PET-OMat-S+D3(BJ) (machine-learned potential) predicts that monoclinic C₁₄H₄Te₁₂ (space group P2₁, no. 4) has a Hill-averaged shear modulus G_H of 10.41 GPa, a Young's modulus E in the Hill approximation of 24.76 GPa and a ν_VRH of 0.189.
MACE-MPA-0 (machine-learned potential) predicts that trigonal Ta₃Si₅C₈ (space group P3m1, no. 156) has a Hill-averaged shear modulus G_H of 77.94 GPa, a Young's modulus E in the Hill approximation of 204.3 GPa, an elastic stiffness c11 of 315.2 GPa, an elastic stiffness c12 of 115.7 GPa, an elastic stiffness c13 of 116.2 GPa and an elastic stiffness c33 of 291.0 GPa.
PET-OMat-S (machine-learned potential) gives tetragonal Ba₂Au₄InSi₃ (space group P4̄m2, no. 115) a Hill-averaged shear modulus G_H of 21.84 GPa, a Young's modulus E in the Hill approximation of 59.48 GPa, an elastic stiffness c11 of 88.85 GPa, an elastic stiffness c12 of 51.91 GPa, an elastic stiffness c13 of 68.73 GPa and an elastic stiffness c33 of 99.41 GPa.
DFT (PBEsol) predicts that monoclinic Cs₆H₄ClF (space group C2/m, no. 12) has a Hill-averaged shear modulus G_H of 7.40 GPa, a Young's modulus E in the Hill approximation of 18.31 GPa, a ν_VRH of 0.237, a longitudinal sound velocity v_l (polycrystalline) of 2.395 km s⁻¹ and an isotropic aggregate V_S of 1.406 km s⁻¹.